DFT results

GGA-PBEsol run on ordered AlP0.25As0.5Sb0.25 (space group No. 121) finished: single-crystal elastic constant C13 = 53.37 GPa, single-crystal elastic constant C33 = 103.2 GPa, single-crystal elastic constant C44 = 48.98 GPa, ν (Hill average) = 0.273, calculated Vickers hardness (empirical relation) = 5.677 GPa, polycrystalline longitudinal sound velocity = 5.782 km s⁻¹
HISS+SOC run on YPd2As2 (space group No. 164) finished: calculated band-gap energy = 0.00 eV